Relaxed structures from a DFT study of interstitial C near the interface of nitrided SiO2 on 4H-SiC(11-20)

They can include metastable forms and reference structures, such as a clean host or a free molecule. Learned potentials proposed many of the starting structures, and made any amorphous part.

A periodic cell (C69H4N12O60Si107, charge -1, net moment 1 μB), relaxed in HSE06:
252
Lattice="10.6618 0 0 0 10.0772 0 0.2082 1.0451 27.3764" pbc="T T T"
C 10.244 7.033 0.482
Si 2.726 0.21 0.624
C 2.796 2.127 0.601
Si 10.045 5.249 0.579
N 8.926 7.337 0.624
Si 1.014 2.797 0.67
Si 6.2 7.814 0.74
Si 1.119 7.888 0.723
C 6.327 9.697 0.73
Si 8.031 0.418 0.756
Si 6.29 2.882 0.815
Si 4.602 5.305 0.812
N 7.86 2.167 0.94
N 0.967 4.521 0.852
N 6.225 4.63 0.926
N 1.102 9.656 0.858
N 4.619 7.042 0.957
C 8.965 4.67 2.102
Si 0.099 0.227 2.174
Si 5.404 0.272 2.231
C 0.056 2.109 2.157
Si 3.613 2.758 2.23
Si 8.926 2.788 2.192
C 3.602 4.646 2.249
Si 1.831 5.257 2.19
Si 7.191 5.33 2.205
C 1.899 7.144 2.242
Si 3.66 7.748 2.25
Si 8.754 7.897 2.194
C 3.655 9.66 2.163
C 8.957 9.774 2.215
C 5.369 2.158 2.273
C 7.039 7.203 2.296
Si 2.727 0.224 3.719
C 2.7 2.126 3.744
Si 0.922 2.761 3.723
C 0.935 4.657 3.747
Si 9.822 5.306 3.68
C 9.797 7.208 3.677
Si 0.935 7.794 3.723
C 0.949 9.685 3.748
Si 8.071 0.294 3.765
C 8.065 2.184 3.778
Si 6.28 2.793 3.782
C 6.293 4.676 3.775
Si 4.502 5.29 3.781
C 4.474 7.185 3.834
Si 6.223 7.823 3.808
C 6.287 9.719 3.775
Si 0.062 0.25 5.278
Si 5.387 0.264 5.291
C 0.052 2.146 5.283
C 5.377 2.155 5.308
Si 3.598 2.766 5.284
Si 8.944 2.791 5.293
C 3.599 4.653 5.305
C 8.946 4.68 5.265
Si 1.82 5.287 5.277
Si 7.167 5.303 5.292
C 1.806 7.182 5.292
C 7.165 7.196 5.309
Si 3.58 7.81 5.316
Si 8.94 7.814 5.254
C 3.608 9.701 5.287
C 8.948 9.705 5.292
C 2.712 2.147 6.832
C 8.047 2.156 6.834
Si 0.938 2.771 6.814
Si 6.269 2.78 6.827
C 0.939 4.659 6.824
C 6.273 4.667 6.834
Si 4.494 5.292 6.826
Si 9.829 5.299 6.801
C 4.494 7.188 6.845
C 9.826 7.192 6.809
Si 0.936 7.811 6.815
Si 6.274 7.816 6.826
C 0.944 9.7 6.832
C 6.275 9.705 6.829
Si 2.716 10.333 6.819
Si 8.055 10.336 6.819
Si 1.828 5.292 8.349
Si 8.942 7.813 8.341
C 10.71 2.147 8.36
C 5.377 2.153 8.361
Si 3.602 2.774 8.363
Si 8.935 2.775 8.361
C 3.604 4.662 8.366
C 8.938 4.664 8.351
Si 7.164 5.298 8.354
C 1.834 7.187 8.351
C 7.168 7.19 8.357
Si 3.609 7.813 8.366
C 3.608 9.703 8.366
C 8.943 9.702 8.362
Si 5.385 10.337 8.35
Si 10.717 10.332 8.365
C 2.709 2.148 9.913
C 8.041 2.15 9.906
Si 0.931 2.767 9.893
Si 6.265 2.778 9.883
C 0.938 4.656 9.889
C 6.273 4.666 9.894
Si 4.499 5.295 9.888
Si 9.824 5.289 9.883
C 4.511 7.192 9.905
C 9.84 7.184 9.877
Si 0.955 7.808 9.878
Si 6.286 7.815 9.88
C 0.947 9.698 9.919
C 6.278 9.703 9.881
Si 2.722 10.33 9.902
Si 8.055 10.333 9.891
C 10.703 2.141 11.431
C 5.38 2.161 11.416
Si 3.592 2.778 11.446
Si 8.919 2.759 11.448
C 3.62 4.67 11.426
C 8.925 4.654 11.433
Si 1.835 5.281 11.412
Si 7.153 5.299 11.422
C 1.853 7.187 11.402
C 7.182 7.195 11.408
Si 3.633 7.812 11.439
Si 8.967 7.812 11.407
C 3.613 9.709 11.45
C 8.942 9.704 11.433
Si 5.399 10.337 11.403
Si 10.719 10.321 11.463
Si 9.848 5.296 12.935
C 9.895 7.182 12.937
C 6.297 9.704 12.941
C 8.019 2.138 13.027
C 2.665 2.156 13.03
Si 0.89 2.732 12.992
Si 6.251 2.782 12.962
C 0.933 4.636 12.957
C 6.268 4.673 13
Si 4.483 5.301 12.979
C 4.559 7.184 13.005
Si 1.001 7.801 12.951
Si 6.325 7.809 12.958
Si 2.708 10.349 12.99
Si 8.075 10.31 12.995
C 0.954 9.689 13.066
N 5.224 2.153 14.239
N 2.02 7.117 14.215
N 10.574 2.015 14.304
N 3.493 4.636 14.294
N 7.333 7.149 14.254
N 9.016 9.588 14.332
Si 1.886 5.383 14.382
Si 7.249 5.393 14.437
Si 8.944 7.825 14.41
Si 5.349 10.469 14.352
Si 8.995 2.779 14.512
Si 3.645 2.886 14.451
C 9.004 4.681 14.522
Si 3.592 7.834 14.46
C 3.652 9.699 14.466
Si 10.601 10.342 14.545
H 3.145 10.054 15.371
O 6.343 10.129 15.569
O 0.926 5.169 15.7
O 9.649 7.119 15.72
H 8.421 2.292 15.785
O 6.467 4.946 15.779
Si 9.989 5.512 15.886
O 4.171 7.334 15.893
O 3.16 2.536 15.985
O 0.446 9.926 16.066
O 4.169 4.685 17.114
Si 6.397 10.014 17.146
Si 5.749 5.058 17.199
Si 3.359 3.32 17.404
O 9.567 5.063 17.381
Si 4.641 7.599 17.411
O 5.135 9.123 17.603
O 7.762 9.313 17.575
O 5.846 6.572 17.736
Si 0.544 9.967 17.698
O 6.437 1.408 17.758
O 0.44 1.428 18.148
O 1.936 3.559 18.097
O 6.431 4.005 18.206
O 1.954 9.393 18.238
O 4.258 2.506 18.485
O 3.446 7.325 18.457
O 10.078 9.141 18.526
Si 5.865 2.574 18.686
Si 0.974 2.653 19.033
Si 9.903 5.02 18.958
Si 8.532 9.269 18.987
O 0.466 6.03 19.297
Si 2.752 8.494 19.327
O 10.339 3.533 19.41
O 7.908 8.016 19.785
O 8.646 5.492 19.863
O 8.288 10.587 19.899
O 3.936 9.324 20.033
O 6.36 2.358 20.187
O 1.812 2.17 20.321
O 1.805 7.888 20.489
Si 0.678 6.767 20.728
Si 8.456 6.849 20.747
Si 7.241 1.214 20.922
O 9.921 7.394 21.196
Si 4.588 9.782 21.435
O 6.162 10.169 21.379
O 3.765 1.027 21.824
Si 2.373 1.828 21.787
O 1.038 5.689 21.878
O 7.498 6.572 21.998
O 8.098 1.941 22.079
O 1.218 0.961 22.523
O 4.405 8.568 22.473
O 9.724 4.068 22.649
O 2.704 3.151 22.659
O 7.038 4.176 22.903
Si 8.361 3.236 23.029
Si 0.198 5.138 23.159
Si 6.873 5.754 23.268
O 5.349 6.304 23.512
Si 5.066 7.902 23.787
O 10.162 6.338 23.945
O 6.549 8.483 23.979
Si 1.079 10.844 24.129
Si 2.355 3.41 24.222
O 1.253 4.57 24.226
O 8.604 2.71 24.538
O 10.199 10.674 24.504
O 7.704 5.901 24.646
O 2.018 9.634 24.588
O 1.658 2.096 24.84
O 3.629 3.763 25.124
O 4.182 8.347 25.065
O 7.636 10.446 25.065
Si 8.939 1.29 25.233
Si 9.112 6.537 25.152
O 8.891 8.132 25.18
Si 7.462 8.861 25.251
Si 3.058 9.271 25.779
O 9.569 5.822 26.523
O 6.704 8.402 26.584
O 3.533 10.628 26.599
Si 4.081 4.012 26.657
O 9.196 1.381 26.81
H 0.501 3.497 26.81
O 5.632 3.5 26.855
O 4.141 5.635 26.873
O 2.278 8.417 26.873
H 5.994 11.096 27.223

A periodic cell (C69H4N12O60Si107, charge -2), relaxed in HSE06:
252
Lattice="10.6618 0 0 0 10.0772 0 0.2082 1.0451 27.3764" pbc="T T T"
N 8.655 7.973 0.213
Si 2.685 0.191 0.626
C 2.755 2.138 0.594
Si 6.955 7.872 0.579
Si 8.134 0.419 0.737
Si 0.975 2.885 0.673
Si 9.922 5.373 0.675
Si 0.918 7.905 0.745
C 6.46 9.692 0.711
Si 6.301 2.857 0.826
Si 4.591 5.325 0.805
C 9.852 7.255 0.75
N 0.868 4.642 0.867
N 6.222 4.599 0.943
N 4.551 6.982 0.923
N 1.055 9.668 0.876
N 7.886 2.18 0.968
Si 3.667 7.712 2.148
C 3.663 9.646 2.133
Si 5.444 0.213 2.175
Si 0.119 0.257 2.211
C 0.07 2.143 2.171
Si 3.608 2.735 2.227
Si 8.928 2.786 2.218
C 3.576 4.61 2.248
C 8.94 4.657 2.159
Si 1.82 5.283 2.201
Si 7.168 5.283 2.237
C 1.824 7.16 2.217
Si 8.96 7.873 2.213
C 5.37 2.116 2.269
C 7.21 7.136 2.285
C 9.015 9.786 2.253
Si 2.758 0.204 3.707
Si 0.939 2.762 3.736
Si 9.826 5.306 3.732
Si 6.273 7.785 3.739
Si 8.09 0.275 3.766
C 2.709 2.104 3.753
C 8.068 2.166 3.8
Si 6.277 2.761 3.777
C 6.276 4.646 3.793
C 0.939 4.652 3.768
Si 4.489 5.276 3.757
C 4.493 7.171 3.787
C 9.843 7.196 3.804
Si 0.952 7.791 3.754
C 0.977 9.686 3.77
C 6.312 9.684 3.753
Si 0.076 0.24 5.286
Si 5.409 0.233 5.27
C 0.059 2.137 5.295
C 5.387 2.127 5.313
Si 3.609 2.748 5.279
Si 8.948 2.774 5.306
C 3.607 4.638 5.309
C 8.943 4.659 5.295
Si 1.834 5.279 5.285
Si 7.165 5.286 5.296
C 1.847 7.172 5.308
C 7.171 7.178 5.306
Si 3.621 7.792 5.291
Si 8.95 7.801 5.298
C 3.633 9.681 5.285
C 8.96 9.693 5.314
C 2.722 2.132 6.836
Si 0.948 2.759 6.817
Si 6.277 2.761 6.826
C 0.946 4.648 6.837
C 6.278 4.648 6.846
Si 4.502 5.277 6.823
Si 9.836 5.288 6.817
C 4.511 7.172 6.847
C 9.841 7.178 6.85
Si 0.955 7.797 6.819
Si 6.287 7.798 6.818
C 0.96 9.687 6.844
C 6.29 9.688 6.83
Si 2.734 10.316 6.81
Si 8.066 10.322 6.826
C 8.055 2.139 6.853
Si 5.396 10.321 8.344
C 5.385 2.137 8.368
C 10.72 2.134 8.369
Si 3.611 2.759 8.361
Si 8.944 2.761 8.369
C 3.612 4.648 8.372
C 8.946 4.649 8.37
Si 1.838 5.28 8.353
Si 7.172 5.283 8.358
C 1.848 7.174 8.364
C 7.18 7.176 8.364
Si 3.623 7.798 8.36
Si 8.955 7.799 8.36
C 3.62 9.689 8.368
C 8.954 9.689 8.377
Si 0.068 10.318 8.368
C 2.717 2.135 9.917
C 8.048 2.137 9.919
Si 0.939 2.755 9.895
Si 6.272 2.764 9.885
C 0.946 4.644 9.9
C 6.28 4.652 9.903
Si 4.507 5.282 9.888
Si 9.833 5.277 9.893
C 4.521 7.179 9.91
C 9.851 7.171 9.899
Si 0.966 7.795 9.884
Si 6.296 7.802 9.88
C 0.957 9.685 9.928
C 6.288 9.69 9.885
Si 2.732 10.317 9.9
Si 8.064 10.32 9.896
C 5.388 2.149 11.422
C 10.71 2.13 11.438
Si 3.6 2.766 11.445
C 8.932 4.642 11.445
C 3.627 4.658 11.432
Si 1.843 5.269 11.416
Si 7.16 5.287 11.426
C 1.862 7.176 11.412
C 7.19 7.183 11.415
Si 3.642 7.8 11.438
Si 8.976 7.801 11.417
C 8.95 9.693 11.443
Si 5.407 10.325 11.402
Si 8.926 2.747 11.454
C 3.621 9.697 11.453
Si 10.727 10.31 11.466
Si 9.854 5.286 12.942
C 6.304 9.694 12.944
C 2.671 2.145 13.031
C 8.025 2.127 13.037
Si 0.896 2.721 12.994
Si 6.256 2.771 12.966
C 0.939 4.626 12.965
C 6.275 4.662 13.008
Si 4.49 5.29 12.981
C 4.567 7.173 13.009
C 9.903 7.172 12.95
Si 1.009 7.79 12.956
Si 6.333 7.798 12.96
Si 2.715 10.338 12.989
Si 8.082 10.299 12.999
C 0.961 9.679 13.073
N 5.228 2.143 14.245
N 2.027 7.107 14.224
N 10.581 2.007 14.311
N 3.499 4.627 14.298
N 7.339 7.14 14.261
N 9.022 9.579 14.34
Si 5.353 10.459 14.35
Si 3.648 2.876 14.448
Si 1.892 5.374 14.386
Si 7.255 5.385 14.443
Si 8.95 7.817 14.416
Si 9.001 2.769 14.518
C 9.009 4.672 14.532
Si 3.599 7.823 14.46
C 3.658 9.689 14.468
Si 10.607 10.334 14.547
H 3.151 10.044 15.373
O 6.346 10.116 15.568
O 0.93 5.164 15.707
O 9.652 7.113 15.731
H 8.432 2.283 15.794
O 6.473 4.943 15.789
Si 9.993 5.506 15.893
O 4.18 7.327 15.895
O 3.152 2.53 15.98
O 0.45 9.923 16.073
O 4.165 4.682 17.108
Si 6.396 10.009 17.145
Si 5.745 5.051 17.203
Si 3.347 3.321 17.394
O 9.565 5.065 17.389
Si 4.639 7.593 17.415
O 5.139 9.114 17.606
O 7.767 9.319 17.573
O 6.421 1.407 17.749
O 5.84 6.563 17.748
Si 0.545 9.974 17.704
O 0.442 1.436 18.146
O 1.923 3.572 18.08
O 6.417 3.995 18.213
O 1.955 9.4 18.242
O 4.238 2.5 18.475
O 3.435 7.325 18.453
O 10.077 9.155 18.535
Si 5.843 2.564 18.685
Si 0.972 2.666 19.029
Si 9.896 5.026 18.968
Si 8.529 9.277 18.99
O 0.459 6.034 19.306
Si 2.751 8.495 19.331
O 10.332 3.536 19.41
O 7.909 8.017 19.777
O 8.637 5.5 19.871
O 8.267 10.591 19.899
O 3.941 9.315 20.032
O 6.321 2.338 20.186
O 1.824 2.2 20.308
O 1.797 7.895 20.486
Si 0.674 6.773 20.739
Si 8.449 6.859 20.757
Si 7.216 1.208 20.929
O 9.917 7.402 21.201
Si 4.569 9.773 21.45
O 6.148 10.153 21.386
O 3.763 1.04 21.797
Si 2.376 1.847 21.78
O 1.044 5.701 21.886
O 7.483 6.607 22.001
O 8.079 1.965 22.056
O 1.207 0.988 22.493
O 4.328 8.573 22.486
O 9.715 4.095 22.601
O 2.721 3.162 22.653
O 7.023 4.209 22.86
Si 8.348 3.269 22.998
Si 0.198 5.133 23.162
Si 6.852 5.779 23.267
O 5.339 6.338 23.52
Si 4.997 7.926 23.82
O 6.441 8.608 23.944
O 10.172 6.318 23.967
Si 1.065 10.851 24.103
Si 2.37 3.402 24.224
O 1.254 4.55 24.215
O 8.605 2.763 24.497
O 1.996 9.63 24.527
O 10.181 10.714 24.462
O 7.696 5.897 24.636
O 1.664 2.089 24.824
O 8.835 8.182 24.946
O 3.643 3.742 25.123
Si 9.079 6.608 25.115
O 4.052 8.268 25.083
O 7.638 10.522 25.062
Si 8.95 1.354 25.227
Si 7.428 8.931 25.19
Si 2.937 9.218 25.796
O 6.618 8.409 26.473
O 9.512 6.048 26.561
O 3.441 10.562 26.607
Si 4.088 3.993 26.669
O 9.275 1.595 26.765
H 0.457 3.602 26.813
O 1.955 8.44 26.796
O 5.634 3.463 26.867
O 4.146 5.604 26.869
H 6.11 11.003 27.186

A periodic cell (C137H8N24O120Si214, charge +2), relaxed in HSE06:
503
Lattice="10.6618 10.0772 0 -10.6618 10.0772 0 0.2082 1.0451 27.3764" pbc="T T T"
Si 2.631 10.245 0.612
C -7.929 12.214 0.605
C 2.721 12.215 0.572
Si 0.954 2.889 0.668
Si -0.713 5.386 0.711
N -6.185 7.142 0.695
Si 6.199 7.819 0.726
Si -4.41 7.881 0.69
C -4.352 9.729 0.714
C 6.301 9.697 0.713
Si -7.985 10.281 0.7
Si -2.629 10.512 0.746
Si 0.948 12.969 0.653
Si -0.703 15.477 0.689
Si 4.587 5.291 0.794
Si 0.935 7.847 0.782
Si 8.004 10.494 0.753
Si -4.397 12.945 0.803
Si 6.256 12.936 0.798
Si 4.568 15.315 0.78
Si 0.968 17.943 0.801
N -4.469 4.633 0.904
N 0.874 4.646 0.871
N 4.629 7.041 0.919
N -0.657 7.138 0.907
N -9.617 9.623 0.864
N 1.003 9.61 0.865
N -2.81 12.249 0.927
N 7.843 12.245 0.925
N -4.453 14.691 0.909
N 0.884 14.738 0.862
N -0.613 17.235 0.884
C 0.039 2.139 2.147
C -1.736 4.678 2.142
C -3.498 7.179 2.138
C 3.618 9.666 2.136
C 0.041 12.216 2.141
C -1.723 14.763 2.126
Si 0.085 0.254 2.188
Si -1.755 2.786 2.196
C 3.582 4.652 2.234
Si -3.503 5.288 2.216
Si 1.817 5.282 2.221
C 1.874 7.161 2.227
C 7.218 7.181 2.154
Si -1.683 7.809 2.182
Si 3.648 7.758 2.22
C -7.033 9.689 2.211
C -1.699 9.71 2.165
C 8.974 9.712 2.156
Si 0.08 10.323 2.185
Si 5.374 10.344 2.213
Si -5.27 10.364 2.241
Si -7.073 12.839 2.238
Si 3.579 12.82 2.21
Si -1.747 12.871 2.192
C 3.582 14.742 2.227
Si -3.497 15.372 2.209
Si 1.808 15.358 2.228
Si -1.669 17.887 2.18
Si -7.06 7.812 2.294
C -5.312 12.237 2.264
C 5.344 12.234 2.253
C 1.873 17.246 2.255
Si 0.915 2.766 3.742
Si -0.844 5.292 3.742
C -6.127 7.173 3.744
C -0.844 7.193 3.748
Si -4.355 7.817 3.746
Si 6.304 7.807 3.74
C -4.365 9.702 3.745
C 0.939 9.696 3.747
C 6.29 9.7 3.731
Si -2.583 10.339 3.75
Si 2.72 10.302 3.719
Si 8.072 10.332 3.745
C -7.971 12.212 3.749
C 2.692 12.206 3.729
Si 0.916 12.835 3.733
Si -0.841 15.371 3.735
C -0.83 17.272 3.748
C -4.376 4.666 3.764
C 0.93 4.656 3.757
Si 4.498 5.287 3.775
C 4.522 7.185 3.77
Si 0.955 7.802 3.759
C -9.722 9.701 3.754
Si -7.947 10.322 3.769
C -2.594 12.24 3.758
C 8.063 12.234 3.758
Si 6.273 12.846 3.775
Si -4.384 12.859 3.781
C -4.374 14.75 3.765
C 0.934 14.73 3.757
Si 4.501 15.348 3.777
Si 0.946 17.888 3.785
Si 0.056 0.251 5.299
C 0.048 2.142 5.283
Si -1.724 2.768 5.301
C -1.724 4.658 5.279
C 3.605 4.652 5.295
Si -3.494 5.289 5.301
Si 1.827 5.283 5.295
C -3.484 7.184 5.272
C 1.841 7.179 5.286
C 7.178 7.186 5.277
Si -7.043 7.806 5.301
Si -1.71 7.81 5.293
Si 3.621 7.805 5.296
C -7.042 9.692 5.287
C -1.712 9.697 5.283
C 3.616 9.694 5.265
C 8.946 9.696 5.28
Si -5.263 10.329 5.292
Si 0.064 10.324 5.293
Si 5.395 10.322 5.279
C -5.28 12.221 5.295
C 0.051 12.218 5.279
C 5.381 12.218 5.29
Si -7.06 12.843 5.295
Si -1.72 12.848 5.3
Si 3.6 12.832 5.282
C -1.721 14.738 5.274
C 3.604 14.725 5.29
Si -3.495 15.37 5.299
Si 1.826 15.357 5.296
C 1.846 17.256 5.293
Si -1.713 17.886 5.292
Si 0.941 2.764 6.826
C -4.387 4.655 6.825
C 0.943 4.652 6.824
Si -0.829 5.286 6.824
Si 4.499 5.286 6.832
C -6.152 7.177 6.818
C -0.823 7.18 6.818
C 4.506 7.181 6.827
Si -4.377 7.807 6.817
Si 0.953 7.803 6.825
Si 6.281 7.806 6.817
C -9.713 9.693 6.83
C -4.379 9.693 6.817
C 0.95 9.692 6.827
C 6.279 9.694 6.812
Si -7.939 10.324 6.834
Si -2.603 10.328 6.826
Si 2.724 10.322 6.819
Si 8.054 10.326 6.824
C -7.945 12.216 6.826
C -2.612 12.221 6.828
C 2.717 12.216 6.819
C 8.047 12.219 6.83
Si -4.389 12.847 6.832
Si 0.942 12.839 6.822
Si 6.271 12.842 6.829
C -4.386 14.735 6.826
C 0.943 14.728 6.823
Si -0.829 15.364 6.821
Si 4.5 15.357 6.83
C -0.821 17.258 6.817
Si 0.952 17.882 6.831
C -3.486 7.178 8.339
C 1.844 7.177 8.348
C 7.175 7.18 8.341
C 1.845 17.254 8.349
C 0.052 2.137 8.357
Si -1.724 2.762 8.37
C -1.721 4.651 8.354
C 3.609 4.653 8.359
Si -3.494 5.285 8.361
Si 1.833 5.283 8.361
Si -7.044 7.803 8.363
Si -1.711 7.802 8.355
Si 3.618 7.804 8.365
C -7.048 9.692 8.361
C -1.713 9.691 8.355
C 3.613 9.693 8.355
C 8.946 9.691 8.355
Si -5.271 10.326 8.355
Si 0.062 10.321 8.373
Si 5.389 10.325 8.351
C -5.28 12.219 8.353
C 0.053 12.214 8.354
C 5.381 12.218 8.351
Si -7.055 12.842 8.37
Si -1.722 12.84 8.369
Si 3.606 12.839 8.365
C -1.721 14.729 8.352
C 3.608 14.729 8.356
Si -3.494 15.365 8.361
Si 1.833 15.359 8.36
Si -1.713 17.88 8.355
Si 0.059 20.399 8.376
Si 0.935 2.756 9.901
C 0.941 4.645 9.889
C -4.386 4.654 9.89
Si -0.834 5.277 9.896
Si 4.503 5.285 9.893
C -6.145 7.179 9.891
C -0.817 7.172 9.878
C 4.516 7.181 9.897
Si -4.37 7.803 9.878
Si 0.96 7.797 9.886
Si 6.29 7.804 9.88
C -9.711 9.687 9.918
C -4.378 9.691 9.876
C 0.951 9.687 9.916
C 6.282 9.691 9.874
Si -7.936 10.319 9.909
Si -2.602 10.322 9.896
Si 2.726 10.318 9.905
Si 8.058 10.321 9.897
C -7.948 12.214 9.907
C -2.617 12.215 9.902
C 2.714 12.214 9.904
C 8.044 12.215 9.904
Si -4.392 12.844 9.887
Si 0.935 12.833 9.899
Si 6.269 12.842 9.887
C -4.386 14.732 9.891
C 0.941 14.722 9.888
Si -0.835 15.355 9.894
Si 4.503 15.36 9.891
C -0.817 17.25 9.879
Si 0.959 17.875 9.886
C 0.043 2.128 11.431
C -1.736 4.641 11.434
C 3.622 4.658 11.423
Si -3.507 5.287 11.43
Si 1.837 5.268 11.42
C -3.477 7.183 11.4
C 1.857 7.175 11.401
C 7.184 7.183 11.403
Si -7.026 7.799 11.436
Si -1.691 7.8 11.413
Si 3.636 7.8 11.443
C -7.044 9.695 11.445
C -1.717 9.692 11.43
C 3.617 9.697 11.445
C 8.945 9.692 11.432
Si -5.259 10.325 11.408
Si 5.403 10.325 11.407
C -5.278 12.226 11.412
C 0.044 12.206 11.428
C 5.384 12.226 11.412
Si -7.066 12.843 11.448
Si 3.595 12.842 11.448
C -1.736 14.718 11.432
C 3.622 14.734 11.421
Si 1.837 15.345 11.418
Si -3.507 15.365 11.429
C 1.857 17.251 11.399
Si -1.693 17.877 11.415
Si -1.739 2.746 11.456
Si 0.059 10.309 11.47
Si -1.739 12.824 11.453
Si 0.059 20.386 11.471
Si -0.814 5.284 12.942
C -0.765 7.17 12.937
C -4.361 9.692 12.944
C 6.301 9.692 12.943
Si -0.813 15.36 12.94
C -0.766 17.247 12.938
Si 0.893 2.717 12.998
C 0.933 4.622 12.959
Si 4.484 5.29 12.983
C -6.101 7.17 12.993
C 4.561 7.172 13.005
Si -4.336 7.796 12.957
Si 1.003 7.789 12.956
Si 6.326 7.796 12.961
Si -7.951 10.335 12.99
Si -2.585 10.299 12.997
Si 2.709 10.337 12.99
Si 8.078 10.298 13.002
C -7.993 12.219 13.021
C -2.639 12.203 13.024
C 2.668 12.22 13.022
C 8.023 12.203 13.029
Si -4.408 12.846 12.965
Si 0.892 12.795 12.995
Si 6.254 12.846 12.968
C -4.393 14.737 13.004
C 0.933 14.699 12.957
C 6.269 14.737 13.004
Si 4.484 15.365 12.981
Si 1.001 17.864 12.953
C 0.955 9.677 13.066
C 0.956 19.753 13.066
N -3.329 7.137 14.248
N 2.022 7.104 14.214
N -5.436 12.214 14.236
N 5.224 12.216 14.238
N 2.019 17.179 14.21
N -0.083 1.997 14.31
N 3.492 4.622 14.29
N -1.648 9.578 14.33
N 9.02 9.575 14.335
N -0.086 12.077 14.305
N 3.492 14.7 14.288
N -3.329 17.211 14.253
Si -3.413 5.382 14.447
Si 1.885 5.372 14.386
Si -1.721 7.817 14.409
Si -5.313 10.453 14.359
Si 5.346 10.455 14.357
Si -7.014 12.949 14.444
Si 3.645 12.949 14.448
Si 1.884 15.447 14.386
Si -3.413 15.456 14.447
Si -1.719 17.89 14.415
Si -1.663 2.765 14.52
C -1.658 4.669 14.526
Si -7.071 7.817 14.45
Si 3.592 7.823 14.467
C -7.009 9.682 14.463
C 3.65 9.687 14.463
Si -1.665 12.842 14.516
C -1.658 14.744 14.522
Si -0.061 10.327 14.552
Si -0.055 20.4 14.555
H -7.519 10.036 15.367
H 3.142 10.045 15.367
O -4.339 10.108 15.592
O 6.326 10.103 15.582
O 0.919 5.165 15.702
O -1.014 7.118 15.719
O 0.92 15.236 15.703
O -1.014 17.184 15.724
O -4.184 4.945 15.799
H -2.243 12.351 15.785
H 8.422 12.353 15.789
O -4.18 15.005 15.798
Si -0.677 5.513 15.886
O -6.49 7.298 15.874
O 4.167 7.331 15.905
Si -0.678 15.577 15.886
O -7.511 12.595 15.971
O 3.145 12.598 15.975
O 0.434 9.895 16.076
O 0.461 19.96 16.075
O 4.16 4.679 17.091
O 4.161 14.746 17.099
Si -4.334 9.989 17.172
Si 6.377 9.999 17.16
Si -4.921 15.116 17.207
Si 5.739 15.122 17.21
O -1.117 5.091 17.386
Si -6.065 7.564 17.401
Si 4.628 7.58 17.428
Si -7.339 13.41 17.373
Si 3.336 13.393 17.389
O -1.126 15.131 17.378
O -5.608 9.101 17.606
O 5.128 9.101 17.64
O -2.982 9.285 17.637
O 7.758 9.322 17.588
Si 0.514 9.948 17.708
Si 0.543 20.027 17.707
O -4.852 6.558 17.761
O 5.834 6.55 17.753
O -4.313 11.456 17.797
O 6.409 11.472 17.771
O 1.873 3.601 18.009
O 0.423 1.423 18.106
O 0.443 11.496 18.125
O 1.908 13.652 18.069
O -4.275 14.053 18.235
O 6.405 14.067 18.23
O 1.889 9.33 18.292
O -8.713 9.416 18.323
O 3.368 17.354 18.416
O 3.428 7.292 18.471
O -6.486 12.599 18.498
O 4.219 12.574 18.483
O -0.642 9.176 18.553
O -0.59 19.226 18.559
Si -4.879 12.635 18.707
Si 5.823 12.636 18.69
Si 0.925 2.687 18.936
Si -0.816 5.008 18.962
Si -2.179 9.285 19.025
Si 8.519 9.27 18.998
Si 0.956 12.734 18.996
Si -0.803 15.072 18.952
Si -7.928 8.429 19.34
O 0.422 16.086 19.301
O -0.392 3.503 19.374
O 0.432 5.965 19.364
Si 2.707 8.428 19.358
O -0.352 13.59 19.402
O -2.762 18.083 19.788
O -2.07 5.48 19.878
O -2.736 8.03 19.868
O -2.05 15.545 19.884
O -2.46 10.593 19.951
O 8.256 10.564 19.951
O -6.678 9.118 20.111
O 3.876 9.275 20.078
O -8.845 12.342 20.224
O -4.434 12.393 20.23
O 6.295 12.396 20.203
O 1.804 12.264 20.286
O 1.797 7.789 20.544
O 1.773 17.93 20.52
Si 0.637 16.808 20.725
Si -2.242 16.911 20.747
Si 0.672 6.673 20.798
Si -2.221 6.824 20.783
Si 7.165 11.251 20.935
Si -3.511 11.287 20.965
O -0.772 17.435 21.235
O -0.748 7.275 21.311
O 6.107 10.115 21.413
Si -6.116 9.704 21.489
Si 4.523 9.761 21.462
O -4.563 10.15 21.495
Si -8.306 11.937 21.649
Si 2.353 11.92 21.743
O -7.04 10.988 21.77
O 3.737 11.114 21.827
O 1.011 15.75 21.9
O 1.043 5.575 21.955
O -3.218 6.582 22.026
O -3.211 16.674 22.012
O -2.664 12.048 22.122
O 7.982 11.995 22.134
O -9.598 11.128 22.33
O 1.183 11.062 22.478
O -1.09 4.084 22.613
O 4.285 8.59 22.553
O -7.903 13.165 22.624
O 2.665 13.246 22.628
O -6.385 8.622 22.682
O -1.031 14.205 22.663
O 6.905 14.274 22.932
Si 8.218 13.331 23.012
Si -2.379 13.35 23.044
O -3.701 14.291 22.97
Si 0.144 4.999 23.176
Si 0.155 15.209 23.165
Si -3.826 5.774 23.291
Si -3.84 15.876 23.283
O -5.343 6.317 23.611
O 5.291 6.31 23.559
Si 4.924 7.885 23.845
Si -5.632 7.891 23.904
Si -9.829 10.964 23.877
C 1.71 18.162 23.93
O -4.167 8.51 24.032
O -0.464 16.451 23.99
O -0.38 6.204 24.089
O 6.387 8.515 24.063
Si 1.047 10.845 24.07
O 1.366 19.245 24.051
Si 2.375 3.223 24.183
O 1.05 4.121 24.198
Si 2.319 13.466 24.186
O 1.177 14.591 24.239
O 10.052 10.815 24.423
O 1.919 9.584 24.527
O -0.499 10.735 24.46
O -2.929 5.936 24.641
O -2.098 12.856 24.567
O 8.474 12.888 24.563
O -8.769 11.789 24.718
O -2.969 16.075 24.651
O 1.682 12.129 24.824
O -3.041 10.492 25.024
O 7.507 10.514 25.032
O -1.776 18.35 25.036
Si -1.526 6.58 25.14
O -1.712 8.186 25.061
O 4.008 8.224 25.148
O -7.117 13.771 25.147
O 3.592 13.849 25.09
Si -1.573 16.742 25.116
Si -3.138 8.909 25.185
Si 7.412 8.918 25.207
Si -1.74 11.424 25.204
Si 8.774 11.464 25.221
O -6.486 8.256 25.266
Si 2.849 9.175 25.779
O -1.155 6.086 26.631
O -3.749 8.421 26.605
O 6.921 8.396 26.64
O 3.388 10.492 26.628
Si 4.028 14.063 26.621
O -1.118 16.232 26.581
Si -7.01 8.831 26.674
Si -6.62 14.069 26.663
H 0.456 3.606 26.791
O 1.88 8.378 26.802
O -7.023 10.457 26.838
O -1.489 11.428 26.792
O 9.136 11.43 26.776
O 5.588 13.582 26.838
H 0.419 13.72 26.788
O 4.087 15.708 26.84
O 4.109 5.615 26.862
O -5.07 13.553 26.851
O 2.091 18.49 26.875
H -4.671 11.147 27.207
H 5.969 11.088 27.2
